DFT results

With DFT (r2SCAN), we obtain for a Zn atom (bonded to 4 O; 2.92 Å from the defect) at an O vacancy holding two H (charge 0; as two H on metals; the missing O was bonded to 2 Ga and 1 Zn; nearest metals Ga at 1.8 Å, Zn at 2.0 Å, Zn at 3.0 Å, Zn at 3.1 Å and Ga at 3.2 Å) in amorphous oxide of Ga and Zn in the atomic ratio 1:1 (remark: such values missed their lab check; a learned potential made the glass; includes a lasting rearrangement of the glass) a quadrupole coupling C_Q of ⁶⁷Zn of -18.8 MHz and a field-gradient asymmetry η of 0.67.
With DFT (PBEsol), we obtain for wurtzite AlN with Sr on 25% of the cation sites and Sn on 25% of the cation sites (stress-free, one quasi-random Al24Sr12Sn12N48 cell, uniform polarization reversal through the layered hexagonal structure) (remark: not checked against measurements) a switching barrier of 240.0 meV per formula unit and an energy of the reversed state relative to the start, with the dopants left in place of -5.7 meV per formula unit.
Calculations on the reaction CNH2* → NH2* + C* on Sc/Si-terminated ScSi(010) (axes c < a < b) with rev-vdW-DF2 yield a C-N distance in the transition state (breaking bond) of 2.15 Å, a magnitude of the transition state's imaginary frequency (rigid slab) of 420 cm-1, a net Bader charge on the adsorbate in the transition state of -2.09 e and a zero-point correction to the forward barrier of -0.11 eV.
With DFT (PBEsol), we obtain for interstitial H at the (10-12) twin boundary in WC-type TaN (one solute atom per 0.69 nm²) (remark: not checked against measurements) a Rice-Wang change in the work of separation per solute atom (negative if embrittling) (solute at its most stable site on either fracture surface) of -0.98 eV.
Calculations on the product complex of the gas-phase abstraction Ni(tmeda)Cl2 + F → Ni(CH3N(CH3)CH2CHN(CH3)CH3)Cl2 + HF (doublet; tmeda: tetramethylethylenediamine) with ωB97M-V//ωB97X-D3(BJ) (remark: not checked against measurements; spin-contaminated) yield an enthalpy at 298 K relative to the separated reactants of -233.2 kJ/mol.
Calculations on the aqueous hydrolysis of the Si-O bond of the silicon cluster model SiH<sub>2</sub>(SiH<sub>3</sub>)-OH (associative mechanism, in pure water, 3 extra water molecules treated explicitly) with ωB97M-V/C-PCM//B3LYP-D4 (remark: this method missed its lab check) yield a Gibbs energy of the reactant complex relative to the separated reactants (25 °C) of 17.4 kJ/mol, a Gibbs energy of the intermediate relative to the separated reactants (adduct, 25 °C) of 103.7 kJ/mol and a Gibbs energy of the product complex relative to the separated reactants (25 °C) of 16.4 kJ/mol.
With RPBE on r2SCAN geometries, we obtain for Rh<sub>Al</sub> in Al3 Ru2 (#139) (lowest-energy inequivalent site, rich limits bounded by the elemental phases or spontaneous vacancy formation, competing compounds not considered) (remark: not checked against measurements) a solution energy (Ru-rich, Rh from bulk Rh) of 0.54 eV and a solution energy (Al-rich, Rh from bulk Rh) of 1.66 eV.
With r2SCAN+rVV10, we obtain for the reaction O-H* + Cu(hfac)2 → O-Cu(hfac)* + Hhfac (first ligand exchange) on hydroxylated alpha-Al<sub>2</sub>O<sub>3</sub> (0001) surface with 15.3 bridging OH groups per square nanometre (1.37 nm² surface cell) (remark: this method missed its lab check on barriers) an overall barrier (largest rise from any state to a later one, desorption included) of 2.31 eV.
Calculations on the reaction Hf(NH3)CpCl3* → Hf(NH2)CpCl3* + H* on Hf/N-terminated HfN(100) with RPBE//rev-vdW-DF2 (remark: an adsorbate's ring lies on the surface, and has nearly left its metal; the barrier may be far too high, as the path may not begin at the reactant's lowest pose) yield an activation barrier from the adsorbed reactant of 1.62 eV.
Calculations on a surface Ga atom (bonded to 3 N, and to N of the adsorbate; level with the adsorbate-free surface's top heavy atom) beside intact adsorbed SiMe3(NMe2) on bare (10-10) face of GaN (coverage 1.01 × 10¹⁴ cm⁻²) with r2SCAN ΔSCF on r2SCAN+rVV10 geometries (remark: its lab check passed, but had no case like this; at best metastable, as a reacted form is lower) yield a core-level Ga 2p3/2 binding-energy shift (relative to the substrate's own line) of 0.27 eV, an initial-state part of the Ga 2p3/2 shift (relative to the substrate's own line) of 0.18 eV and a final-state (screening) part of the Ga 2p3/2 shift (relative to the substrate's own line) of 0.09 eV.
Calculations on Nb<sub>i</sub> migration in Ni1 Si1 (#62) (lattice parameters b < a < c) with DFT (r2SCAN) yield a Bader charge of Nb (in the lowest state) of 0.95 e, a magnetic moment of Nb (in the lowest state) of 0 μB, a relaxation volume (in the lowest state) of 24.8 Å³, a shortest Nb-Si distance (in the lowest state) of 2.42 Å and a shortest Nb-Ni distance (in the lowest state) of 2.66 Å.
Calculations on oxygen vacancy near the GeO<sub>2</sub>/Ge(110) interface (d = 0.3 Å from interface 1 into a-GeO<sub>2</sub>, local coordination 2 × Ge) with hybrid DFT (HSE06) (remark: one site in one model; one charge is only metastable; the carrier is trapped on other atoms nearby; this method missed its lab check) yield a transition level above valence band of Ge (0/-1) of 2.51 eV, a transition level below conduction band of Ge (0/-1) of -1.85 eV, a transition level above valence band of amorphous GeO2 (0/-1) of 5.72 eV and a transition level below conduction band of amorphous GeO2 (0/-1) of -0.53 eV.